| Compound | Case | Theory | Remark | gas-phase electronic contribution to the activation free energy at 25 °C [kJ/mol] | Implicit solvation term in ΔG‡ (25 °C) [kJ/mol] | Zero-point correction to the Gibbs free energy barrier at 25 °C [kJ/mol] | Finite-temperature enthalpy correction to the Gibbs free energy barrier (without ZPVE) at 25 °C [kJ/mol] | Entropic contribution (−TΔS‡) to the Gibbs free energy of activation at 25 °C [kJ/mol] |
|---|---|---|---|---|---|---|---|---|
| Si–N bond cleavage by HF at SiF2-NH in the SiF2NH(SiH2NH)2 ring (silicon nitride cluster model) in aqueous solution | 3 further explicit waters, etchant at 1 mol/L, associative path | ωB97M-V/SMD//B3LYP-D4 | this method missed its lab check; ωB97M-V's Si-N barriers are far below those from measured etch rates | -1.3 | -8.8 | 5.0 | -0.7 | 55.0 |